First-principles data

bulk MgCl2 crystal (R-3m), etch reaction MgCl2(s) + CH4(g) → MgCl(CH3)(g) + HCl(g) by RPBE//r2SCAN+rVV10 (remark: only r2SCAN+rVV10 has a lab check's verdict) → total reaction energy per atom removed 3.62 eV
baddeleyite-type (P21/c) HfO2 with Sc substituting 6.25% of the cations, dopant-compensating vacancies on 1.56% of the O sites and additional uncompensated vacancies on 3.12% of the O sites, stress-free, one quasi-random Hf30Sc2O61 cell by PBEsol (remark: not checked against measurements) → direction-averaged clamped-strain static permittivity 18.4, mean optical dielectric constant 5.39, smallest principal component of the clamped static dielectric tensor 15.5, intermediate principal value of the clamped static dielectric tensor 19.0, maximum principal static dielectric constant, strain-clamped 20.8
reaction H2* → 2 H* on Si-terminated CoSi2(111) precovered with 13.5 Si per nm², 1.12 nm² cell by harmonic transition-state theory on r2SCAN+rVV10//rev-vdW-DF2 (remark: the same calculation in rev-vdW-DF2 missed its lab check on clean surfaces' barriers; the saddle has no imaginary mode on a rigid slab) → log₁₀ of the forward rate constant kf (s⁻¹) at 200 °C 4.7, log₁₀ of the forward rate constant kf (s⁻¹) at 300 °C 5.6, log₁₀ of the forward rate constant kf (s⁻¹) at 400 °C 6.2, log₁₀(k_−1/s⁻¹), reverse step, per site with θ = 1 for each reacting adsorbate, T = 300 °C 0.1, log10 of the probability of reaction per surface impingement from the gas at 300 °C -6.2
α-cristobalite SiO2 (101) with silanol number αOH = 4.9 nm⁻² (single silanols), N atom (in a molecule with no bond to the surface; bonded to 2 C; accepting an H bond from O) of intact adsorbed imidazole, coverage 0.61 per nm² by r2SCAN+rVV10 → d_min(N–C) 1.32 Å, longest N-C bond distance 1.38 Å, H···A distance as acceptor A in O–H···A 1.59 Å, vertical position with respect to the top non-H surface atom prior to adsorption 1.4 Å
Mo at the coincidence interface of Ru(0001) with Ti(0001), one solute atom per 1.01 nm², matched at 16:13 surface cells, rotated by 13.9°, Ti strained by 2.2% and 2.2% by PBEsol (remark: the same calculation in r2SCAN missed its lab check; an idealized interface, with no sites tried inside the Ti; the conductor would break within itself first) → Rice-Wang change in work of separation per solute atom, solute on the Ru fracture surface (negative if embrittling) -0.27 eV
splitting of surface-bound BHN(C(CH3)(NCH3))(CH3) into surface-bound BN(C(CH3)(NCH3))(CH3) and one hydrogen adatom on the (0001) face of ruthenium by rev-vdW-DF2 (remark: this method missed its lab check) → ETS − EIS, with the adsorbed reactant as initial state 0.24 eV
aqueous conversion of [Mn(OH)3(H2O)2]⁻ (trigonal bipyramidal, sextet) to [Mn(OH)3(H2O)]⁻ (tetrahedral, sextet), balanced by liquid water by ωB97M-V/SMD//B3LYP-D4 with 12 explicit outer waters and a learned potential's vibrations (remark: not checked against measurements; unsure by about 10 kJ/mol) → standard ΔG at 25 °C 7.0 kJ mol⁻¹
amorphous InGaZnO4, Zn atom (neighbours O at 1.87, 1.99, 2.06, 2.08 and 2.26 Å; nearest metal Ga at 2.90 Å), defect-free, quenched sample 5 by LAK ΔSCF on r2SCAN geometries (remark: not checked against measurements; a learned potential made the glass) → EB(Zn 2p) − ⟨EB(Zn 2p, defect-free film)⟩ -0.37 eV
Y3WB7 (Cmcm, No. 63), r2SCAN structure, axes a < c < b by r²SCAN → G/A (ballistic) across (001) 0.0945 ×10¹⁵ S/m², G/A (ballistic) across (100) 0.128 ×10¹⁵ S/m², G/A (ballistic) across (010) 0.0975 ×10¹⁵ S/m², G/A (ballistic) across (110) 0.128 ×10¹⁵ S/m², G/A (ballistic) across (101) 0.127 ×10¹⁵ S/m², G/A (ballistic) across (011) 0.0977 ×10¹⁵ S/m²
first transition state in the aqueous cleavage of the Si-O bond of SiH(OSiH3)2-OSiH3 (a cluster model of hydrogen silsesquioxane) by acid hydrolysis with H3O⁺, 3 further explicit waters, etchant at 1 mol/L, associative path; at this point: Si-O forms and H transfer by ωB97M-V/SMD//B3LYP-D4 → Si-O WBO (bond to leaving group) 0.72, partial charge on the central Si from IAO population analysis 1.63 e, intrinsic atomic orbital (IAO) charge of the departing oxygen -1.00 e, bond order (Wiberg) of the nascent Si–O bond 0.35
gas-phase reaction SiMe2(OH)2 → SiMe2(OH) + OH by a collision-limit estimate on r2SCAN-D4//PBE0-D3(BJ) (remark: not checked against measurements) → log10 of the upper-bound first-order rate constant (s⁻¹) in the high-pressure limit at 200 °C -40.4, log10 of the upper-bound first-order rate constant (s⁻¹) in the high-pressure limit at 300 °C -30.1, log10 of the upper-bound first-order rate constant (s⁻¹) in the high-pressure limit at 400 °C -22.9
gas-phase ion-pair dissociation e⁻ + HCO → CH⁺ + O⁻ + e⁻ by B2GP-PLYP-D3(BJ)//ωB97X-D3(BJ) (remark: not checked against measurements) → thermochemical threshold Eth(0 K) 17.65 eV
HfF4 adsorbed on amorphous HfO2 with 6.7 OH per nm², coverage 0.84 per nm², intact by r2SCAN+rVV10 (remark: one small patch, and a learned potential made the glass) → shortest F-Hf bond length between adsorbate and surface 2.17 Å, shortest Hf-O bond length between adsorbate and surface 2.16 Å, smallest H-acceptor separation among surface-donated O-H···F hydrogen bonds 1.81 Å, largest change in Hf-F bond length on adsorption 0.226 Å
amorphous oxide with a metal composition of In:Ga:Zn = 3:1:2, O atom (of a hydroxyl; neighbours Zn at 2.08 Å (which has 4 O), In at 2.24 Å (6 O), In at 2.24 Å (5 O); H at 0.971 Å; 0.97 Å from the defect) at interstitial H (charge -1; as a hydroxyl; nearest metals Zn at 2.4 Å, Zn at 2.4 Å, In at 2.6 Å, In at 2.7 Å and In at 2.9 Å) by r2SCAN ΔSCF (remark: a learned potential made the glass; the structure isn't a minimum in HSE06; it may ionize in a larger cell; metals trap two of the electrons, and in HSE06 such forms are almost never as stable as charge +1; includes a lasting rearrangement of the glass; without the cell's charged background, about 0.2 eV higher per unit of positive charge) → EB(O 1s) − ⟨EB(O 1s, defect-free film)⟩ 1.43 eV
transformation of HF plus SnH3(SiH3) into SiH3F plus SnH4 under aqueous conditions, undissociated molecules at 1 mol/L in pure water, no explicit solvent by ωB97M-V/SMD//B3LYP-D4 (remark: checked against only a few measurements; the continuum hydrates HF too weakly) → Gibbs free energy change for the reaction at 25 °C -91.5 kJ mol⁻¹, ΔE_elec of reaction -84.6 kJ mol⁻¹
interstitial oxygen in amorphous Ga2O3, at a site where it rests at charge 0 as a peroxide ion, with O bonded to Ga at 1.97 Å, Ga at 2.01 Å, and O bonded to Ga at 1.88 Å, Ga at 2.12 Å by HSE06 (relaxed in HSE06) (remark: a learned potential made the glass; not checked against measurements, and a related check on crystals missed; one site in one model) → charge-state transition level (0/-1) under the CBM 1.32 eV, charge-state transition level (-1/-2) under the CBM 2.36 eV, charge-state transition level (0/-2) referenced to the VBM 1.86 eV, charge-state transition level (0/-1) referenced to the VBM 2.38 eV, charge-state transition level (-1/-2) referenced to the VBM 1.34 eV
intermediate in the aqueous cleavage of the Si-O bond of Si(CH3)2(OH)-OH (a cluster model of a low-k organosilicate) by HF2⁻, 3 further explicit waters, etchant at 1 mol/L, associative path; at this point: adduct by B3LYP-D4/C-PCM → Si–O distance to the leaving group 2.072 Å, silicon–fluorine distance in the new bond 1.725 Å, ∠(new bond, bond to LG) 176 degrees
free pair of neutral aluminum and krypton atoms, lowest electronic state found, spin-unrestricted by scalar-relativistic r2SCAN → S² expectation value at an internuclear distance of 0.5 Å 3.76, S² expectation value at an internuclear distance of 0.6 Å 3.75, S² expectation value at an internuclear distance of 0.7 Å 0.75, S² expectation value at an internuclear distance of 0.8 Å 0.76, S² expectation value at an internuclear distance of 0.9 Å 0.84, S² expectation value at an internuclear distance of 1 Å 0.80
V_O in TaN(001)/a-HfO2/TaN(001) with 4.8×10¹⁴ cm⁻² extra O, 2.0 Å from the electrode's outer plane at interface 1, at a site bonded to 2 Hf + 1 Ta, 8.0×10¹³ per cm² by PBEsol (remark: one site in one model; includes another atom's leaving its site; only metastable here; not checked against measurements) → ΔEf at the gate-electrode Fermi level, O2 molecules as reference 5.00 eV, E_scav(O), this site → pre-existing V_N in the electrode (negative = exothermic) 3.06 eV, interface segregation energy of O from this site, nearer interface (negative if favourable) 1.78 eV
the gas-phase dissociation 4-ClC6H4NH2 → C6H4Cl (SMILES Clc1cc[c]cc1) + NH2, parent molecule: 4-chloroaniline by ωB97M-V//ωB97X-D3(BJ) (remark: not checked against measurements) → bond dissociation energy at 0 K 4.51 eV
α-Al2O3 (R-3c), La on Al's site, charge +2, spin 1, about C1 symmetry, nucleus: Al with 6 O at 1.78 to 2.07 Å, 2.0 Å from the atom with the most spin, mean of 2 alike by HSE06 → quadrupole coupling constant CQ(²⁷Al) 5.99 MHz, electric field gradient asymmetry parameter 0.57, net unpaired spin inside the atomic Voronoi polyhedron -0.007 electrons, l = 0 projected spin population in the atom's PAW sphere -0.002 electrons, spin-up minus spin-down p occupation in the atom's PAW sphere -0.003 electrons, atomic d spin population ρd (PAW sphere) -0.002 electrons
gas-phase electron–ReI3 collision process yielding the ReI2⁺ fragment ion, a neutral I atom and 2 free electrons by ωB97M-V//ωB97X-D3(BJ) (remark: not checked against measurements) → thermochemical threshold Eth(0 K) 10.51 eV
free pair of neutral zirconium and ruthenium atoms, lowest electronic state found, relative to the separate atoms by scalar-relativistic MP2 (remark: not checked against measurements) → V(r = 1.1 Å) 102.5 eV
Sn-O bond-breaking step in the wet etch of Sn(OH)3-OSi(OH)3 (cluster model of Sn silicate) by aqueous HF with H3O⁺, 3 further explicit waters, etchant at 1 mol/L, its parts already together, a path on which the metal first binds the new group by ωB97M-V/SMD//B3LYP-D4 (remark: this method missed its lab check; includes the metal's uptake of water; the metal may hold too few waters; forms with a further bridge, which can be much lower, were left out) → electronic energy of the exit-channel complex relative to the separated-reactant asymptote -161.8 kJ mol⁻¹